Calculated properties

| crystal | space group | case | theory | remark | result |
|---|---|---|---|---|---|
| Al4NP2As | Cm | on the lattice of Ga4NP2As | TPSSh | - | computed smallest direct gap 1.032 eV |
| CCa2Ge2Os2 | C2/m | [010]–[001] shear strain: +1.2% | PBEsol | without LO-TO splitting | highest-frequency Γ mode without LO–TO splitting 946 cm-1 |
| MoN4W3 | P3m1 | - | PBEsol | without LO-TO splitting | highest-frequency Γ mode without LO–TO splitting 742 cm-1 |
| Ag4Ru | R-3m | - | MACE-MPA-0 (machine-learned potential) | - | lowest optical phonon frequency at Γ (imaginary shown as negative) 38.41 cm-1 |